{"formula": "isolated neutral He–Al atom pair", "case": "zero of energy at infinitely separated atoms, lowest electronic state obtained", "xc": "scalar-relativistic MP2", "remark": "not checked against measurements", "interaction energy (1.2 Å apart) [eV]": 4.549, "interaction energy (1.3 Å apart) [eV]": 3.204, "interaction energy (1.4 Å apart) [eV]": 2.339, "interaction energy (1.5 Å apart) [eV]": 1.762, "interaction energy (1.6 Å apart) [eV]": 1.357, "interaction energy (1.8 Å apart) [eV]": 0.829}
{"formula": "O_i defect in amorphous In-Zn oxide, cation ratio In:Zn = 2:1", "case": "site that forms a peroxide in charge state 0, with O–In bond lengths of 2.20 and 2.26 Å for one O and 2.18, 2.26 and 2.31 Å for the other", "xc": "r2SCAN meta-GGA", "remark": "a learned potential made the glass; not checked against measurements, and a related check on crystals missed; a single hole may be bound too weakly; one site in one model", "transition level below conduction band (0/-1) [eV]": 0.33, "transition level below conduction band (-1/-2) [eV]": 0.24, "transition level above valence band (0/-1) [eV]": 0.38, "transition level above valence band (-1/-2) [eV]": 0.47}